At the HSE06 level, Li5MnO4 in P-1 shows a calculated energy band gap of 4.36 eV.